- subsurface interstitial O under the Ni/Si-terminated NiSi(111) surface, axes b < a < c, 1.3 O atoms/nm², most stable site up to 2.15 Å deep: rev-vdW-DF2 (remark: a host atom moved far off its site; metastable, as a structure with a displaced host atom lies over 1 eV lower) ν_min(O) (lowest of 3 modes, fixed host) 395 1/cm, median of the three oxygen vibration frequencies in the rigid-lattice approximation 438 1/cm, highest of the three O normal-mode frequencies in a rigid host 546 1/cm
- activated complex for oxygen diffusion into the (100) face of rhodium, the most weakly bound atom of an adsorbed layer of 10.4 O atoms/nm² (6 per cell), with the others left on the surface, between its most stable site up to 2.15 Å deep and that 2.15 to 4.3 Å deep: rev-vdW-DF2 (remark: the layer reconstructs the surface, and other reconstructions may be lower) lower of the two O vibrational frequencies perpendicular to the path (host atoms fixed) 342 1/cm, vibrational wavenumber of O in the frozen host (upper of two modes normal to the path) 533 1/cm
- Si-terminated tetragonal MoSi₂(112) with subsurface interstitial O, O coverage 4.8 atoms/nm² (4 per cell), most weakly bound atom at its most stable site 2.15–4.3 Å below the surface, the rest staying adsorbed: rev-vdW-DF2 (remark: a host atom moved far off its site) ν_min(O) (lowest of 3 modes, fixed host) 331 1/cm, median of the three oxygen vibration frequencies in the rigid-lattice approximation 424 1/cm, highest of the three O normal-mode frequencies in a rigid host 621 1/cm
- the transition state for diffusion of O into the Cu(111) surface, 2.0 O atoms/nm², between its most stable site up to 2.15 Å deep and that 2.15 to 4.3 Å deep: rev-vdW-DF2 lower of the two O vibrational frequencies perpendicular to the path (host atoms fixed) 609 1/cm, vibrational wavenumber of O in the frozen host (upper of two modes normal to the path) 617 1/cm